Simulation summary

| crystal | space group | case | experiment | functional | remark | result |
|---|---|---|---|---|---|---|
| In₂CO(112̄0) slab | R3m | d_slab = 5.5 Å | - | PBE | - | surface energy 0.94 J/m² |
| ordered Ta₀.₅Nb₀.₅N(100) slab | Imm2 | d_slab = 5.8 Å | - | PBE | - | calculated band gap 0.00 eV |
| MnP-type PdSi | Pnma | neutral Si-on-Pd antisite, 32-atom cell, Si-rich | - | MACE-MPA-0 (machine-learned potential) | - | formation energy 1.29 eV |
| Li₂IrReO₆ | R3 | Nb(Re) center, sublattice concentration 1/4 | - | PET-OMAD-S (machine-learned potential) | - | substitution energy -2.92 eV |
| CuNiAl(100) slab | I4mm | d_slab = 4.4 Å | - | PBE | - | surface energy 1.89 J/m² |
| Co₂C | Pnnm | - | - | LDA | - | density of states within about 0.2 eV of the Fermi level 0.825 states/eV per atom |
| CoPd | P6̄m2 | - | - | PBEsol | - | volume 12.8 Å³ per atom |
| chalcopyrite MgSiP₂ | I4̄2d | In(Si) center, with 25% indium | undoped MgSiP2 (chalcopyrite, I-42d): band gap 2.03 eV (298 K, pseudodirect, E perpendicular to c, photoconductivity) | PBEsol | - | calculated widest gap near the Fermi level 1.272 eV; calculated gap between filled and empty levels 0.000 eV |
| InGaPAs | Cm | - | - | GFN1-xTB (tight binding) | - | highest zone-centre vibration of the computed cell 322.9 cm⁻¹ |
| rock-salt ZrN(110) slab | - | d_slab = 4.8 Å | - | PBEsol | - | density of states within about 0.2 eV of the Fermi level 0.593 states/eV per atom |
| Cd₄HgSSe₄(112̄0) slab | R3m | d_slab = 8.6 Å | - | PBEsol | - | calculated smallest direct gap 1.180 eV |
| B2 FeRh(110) slab | Pm3̄m | d_slab = 6.3 Å | - | RPBE | - | net magnetic moment 2.13 μB per atom |
| BiOCl | - | 2D slab | - | RPBE | - | ionization potential 7.23 eV |
| antifluorite K₂S(111) slab | - | d_slab = 12.7 Å | - | LDA | - | ionization potential 3.47 eV |
| Al3InGa2P3As3 | Cm | - | - | revPBE+D3(BJ) | - | volume 22.0 Å³ per atom |
| InGaAlAs3 | P3m1 | (11-20) surface, 6.2 Å film | - | PBE+D3(BJ) | - | electron affinity 4.68 eV |
| YNi2P2 | I4/mmm | (100) surface, 7.7 Å film | - | PBEsol | - | surface energy 1.75 J/m² |
| Y4O4BrCl3 | I4mm | - | - | PBE | - | volume 20.7 Å³ per atom |
| ordered Sn₀.₁₂₅Si₀.₃₇₅Ge₀.₅ | P4̄3m | V(Ge)× center, supercell of 32 atoms | - | MS2 | - | calculated gap between filled and empty levels 0.000 eV |
| SnSi2 | I-4m2 | (100) surface, 4.1 Å film, hydrogen-capped | - | HSE06@PBE | - | ionization potential 5.23 eV |
| MoReNi₄ | C2/m | - | - | PET-OMat-S (machine-learned potential) | - | volume 12.2 Å³ per atom |
| alpha-CsCl(110) slab | - | d_slab = 14.1 Å | - | SCAN | - | electron affinity 0.55 eV |
| CoNiGe₂Si₂(112̄0) slab | R3̄m | d_slab = 3.9 Å | - | PBEsol | - | work function 4.58 eV |
| ordered LiCl₀.₇₅Br₀.₂₅(010) slab | C2/m | d_slab = 9.1 Å | - | PBEsol | - | calculated band gap 4.74 eV |
| MoNiSi(110) slab | F4̄3m | d_slab = 7.9 Å | - | PBE | - | net magnetic moment 0.20 μB per atom |
| TiTaNb2C4 | P4mm | - | - | PBEsol | - | volume 10.7 Å³ per atom |
| MoWSe4 | - | sheet | - | Stillinger-Weber (force field) | doubtful: the cell and its end members may not have kept one structure | energy of mixing from MoSe2 and WSe2 as such sheets 0.323 meV/atom |
| CsCl-type TaW | - | V(Ta)× center, supercell of 32 atoms | - | PBE | - | density of states within about 0.4 eV of the Fermi level 0.769 states/eV per atom |
| SnGeSb₂Te₅ | Cm | V(Te)× center (site 4 of 5), supercell of 36 atoms | - | r²SCAN | doubtful: the moment doesn't fit the electron count, so bands are partly filled on this k-mesh | net spin moment of the cell 0.629 μB; largest spin moment on one atom 0.142 μB |
| NbVS₂Se₂ | - | 2D slab | - | PBE | - | calculated band gap 0.00 eV |
| ordered MgS₀.₈Se₀.₂ | I4̄m2 | P(S) center (site 2 of 2), with 12.5% phosphorus | - | PBE0 | - | calculated widest gap near the Fermi level 2.899 eV; calculated gap between filled and empty levels 0.000 eV; largest spin moment on one atom 0.336 μB |
| In2SeS | P63mc | - | - | r2SCAN+D3(BJ) | doubtful: it includes the strain energy of another functional's geometry | formation energy -0.71 eV per atom |